DFT results

We ran transition-state theory on r²SCAN+rVV10 on P_1 on Mo(211) (remark: this method missed its lab check on barriers; the slab's magnetism may be an artefact) and found that its k_hop per path along the easiest direction (T = 25 °C) is 120 s⁻¹, its k_hop per path along the easiest direction (T = 100 °C) is 16000 s⁻¹, its k_hop per path along the easiest direction (T = 250 °C) is 4.3e+06 s⁻¹ and its k_hop per path along the easiest direction (T = 400 °C) is 9.4e+07 s⁻¹. When C trapped at a vacancy of Ta in Ta4N5 [I4/m] (C next to 1 N, host N displaced off the lattice sites, including the vacancy's formation, C taken from CH4 with release of H2, removed Ta referred to the pure element) is calculated with r²SCAN+rVV10 on rescaled r²SCAN geometries (remark: not checked against measurements; a site further from the vacancy may bind it more), the solution energy E_sol excluding zero-point energy is 6.40 eV and the zero-point-corrected dissolution energy (zero-point term from r²SCAN) is 5.89 eV. We ran r²SCAN+rVV10 on the etch step H(g) → H (on the site's own Ge), with the surface's Ge-Si and Ge-Cl parted, and Si-Cl formed (the first reaction of H• near the Ge-Si back bond of (*Si)GeCl3; once the site has reacted with 2 Cl2) on Cl-terminated Si0.5Ge0.5(100)-(2×1) surface with one Cl per dimer atom (starting geometry around one Ge atom: Ge-Cl bonds of 2.17, 2.17 and 2.17 Å, Ge-Si bond of 2.52 Å, in a cell of 1.22 nm²) (remark: includes the strain of a crowded layer; one random arrangement of the alloy; the path was followed in a higher electronic state) and found that its zero-point energy correction to the reaction energy, from separated reactants to product is 0.21 eV. We ran rev-vdW-DF2 on a single Na adatom on uncoated TaC(100) (remark: the same calculation in r2SCAN+rVV10 missed its lab check on barriers; the program warned about an electronic state) and found that its adatom migration barrier for hopping in the most favorable direction is 0.101 eV. When an O atom (bonded to 2 In and 2 Zn; 3.60 Å from the defect) at an O vacancy holding one H (charge -1; as H on metal; the missing O was bonded to 3 In and 1 Zn; nearest metals In at 2.1 Å, In at 2.1 Å, In at 2.4 Å, Zn at 2.4 Å and Zn at 3.0 Å) in amorphous InGaZnO4 is calculated with HSE06 on r²SCAN geometries (remark: such values missed their lab check; a learned potential made the glass; it may ionize in a larger cell; metals trap two of the electrons, and in HSE06 such forms are almost never as stable as charge +1), the ¹⁷O quadrupole coupling C_Q (eQV_zz/h) is -2.82 MHz. We ran rev-vdW-DF2 on NiCp(NO) adsorbed on Ni-terminated δ-Ni2Si(100) (axes b < a < c) precovered with 22.9 Ni per nm² (surface cell area 1.05 nm²) (remark: this method missed its lab check on clean surfaces) and found that its adsorption energy (negative values indicate binding) is -3.79 eV. When a Cu atom (in C5H7CuO2; bonded to O, and to 3 Al of the surface) of the adsorbed product of the step Cu(acac)2 → Cu(acac)* + acac* on uncovered (111) face of aluminum (adsorbate coverage of 0.91 per nm²) is calculated with r²SCAN ΔSCF on r²SCAN+rVV10 geometries (remark: not checked against measurements; the product may have lower forms; less sure for a transition metal in a compound), the core-level Cu 2p3/2 binding-energy shift (relative to Cu bonded to 2 O and 2 C in gaseous Cu(hfac)(vtms), after adding the adsorbate-free surface's work function) is -2.59 eV, the initial-state part of the Cu 2p3/2 shift (relative to Cu bonded to 2 O and 2 C in gaseous Cu(hfac)(vtms), after adding the adsorbate-free surface's work function) is 0.00 eV and the final-state (screening) part of the Cu 2p3/2 shift (relative to Cu bonded to 2 O and 2 C in gaseous Cu(hfac)(vtms), after adding the adsorbate-free surface's work function) is -2.59 eV. We ran r²SCAN on r²SCAN+rVV10 geometries on an O atom (in CH5O3Si; bonded to H and O; accepting an H bond from O, donating an H bond to O) of the adsorbed product of the step O-SiH2Me* + O3 → O-SiHMe(OOOH)* (earlier: SiH3Me binds at O-H and loses H as H2) on α-cristobalite SiO2(101) with 4.9 single silanols per nm² (coverage 0.61 per nm²) (remark: the product may have lower forms; less sure, as electrons probably drifted into a level that the hole pulls down) and found that its final-state Bader charge of O, including the core-hole charge is -0.39 e and its screening electrons gained by the adsorbate with the core hole (Bader count, which overstates charge transfer) is 0.11. We ran ωB97X-D3(BJ) on gas-phase ligand exchange between RhH2Cl and BH3 to form RhH3 and BH2Cl and found that its bond length r(Rh–Cl) (reactant 1, reacting bond) is 2.18 Å, its first-reactant Mayer bond order for the Rh–Cl bond that undergoes reaction is 1.04, its Rh partial charge in the first reactant (Hirshfeld scheme) is 0.34 e, its reacting B-H bond distance in reactant 2 is 1.20 Å, its Mayer's bond order for the reacting boron-hydrogen bond in the second-listed reactant is 0.98 and its Hirshfeld charge on B in the second reactant is 0.18 e. We ran r²SCAN+rVV10 on a neutral S atom on Ge's site in Ge(110):Cl (1.36 nm² surface cell) (remark: this method missed its lab check; includes a rearrangement of the surface; includes the strain of a crowded layer) and found that its E_seg(6→2), negative = favourable is -1.03 eV and its E(layer 4) − E(layer 6) is -0.17 eV. When a substitutional nitrogen impurity neighboring a substitutional boron impurity (N_Ge–B_Ge) in diamond-cubic Ge [Fd-3m, no. 227] (total magnetic moment 2 μB for q = -2 and 1 μB for q = -3) is calculated with HISS (remark: one charge is never the lowest (negative U); the spin is unsure; it has rearranged away from the named sites; the pair isn't bound at some charges; such barriers missed their lab check, and real ones can be far lower), the classical e⁻ capture barrier (CCD curve crossing, q_initial = -2) is 0.03 eV, the Marcus electron-capture barrier, q = -2 is 0.00 eV and the nonradiative hole capture barrier in the Marcus approximation, charge state -3 before capture is 0.64 eV. We ran rev-vdW-DF2 on the reaction Pt(CH2CHCH2)2* → Pt(CH2CHCH2)(CH2CHCH)* + H* on Si-terminated PtSi(011) (axes b < a < c) precovered with 2.5 H per nm² (surface cell area 1.58 nm²) (remark: the barrier may be too low, as DFT didn't follow the whole path) and found that its C-H bond length in the transition state (breaking bond) is 1.73 Å, its ν_imag of the transition state (magnitude, slab frozen) is 284 cm⁻¹, its total net Bader charge of the adsorbed species in the TS geometry is -1.44 e and its ZPVE correction to the forward barrier height is -0.16 eV.